Simulation summary

## CdBeSe2 (space group I-42d, tetragonal)
PBEsol results
static dielectric constant ε_0: 10.0

## Cd2MgZn3Se6 (space group P1, triclinic)
r²SCAN results
static dielectric constant ε_0: 9.2

## Ba2GeSe4 (space group Ama2, orthorhombic)
PBEsol results
static dielectric constant ε_0: 12.1

## InMoO4F (space group C2/m, monoclinic), +3% uniaxial strain along [001], other dimensions held
PBEsol results
static dielectric constant ε_0: 6.1